DFT results

crystal & system & theory & remark & result \\
\hline
methylated amorphous SiO2 as a model for SiOCH, with 2.8 Si–CH3 nm⁻² and 1.4 OH nm⁻² & reaction O-H* + Ta(NMe2)5 → O-Ta(NMe2)4* + HNMe2 (Ta(NMe2)5 = pentakis(dimethylamido)tantalum), lateral cell area: 1.45 nm² & HSE06-D3(BJ)//r2SCAN+rVV10 & r2SCAN+rVV10 missed its lab check on barriers; one patch of a glass that a learned potential made; the slab may have a lower form & activation barrier from the adsorbed state 0.07 eV; saddle-point energy relative to the isolated reactants -0.97 eV \\
(110)-oriented Si surface capped with H atoms & reaction GaCH3(g) + H* → GaH(CH3)* (insertion in a surface bond) at a surface Si atom, periodic cell with a 1.25 nm² cross section & RPBE//r2SCAN+rVV10 & not checked against measurements & activation energy from the adsorbed state 0.75 eV; ΔETS (vs. separated reactants) 0.89 eV; Ea (reverse) 1.45 eV; overall activation energy (maximum energy increase from any state to any later state) 0.89 eV \\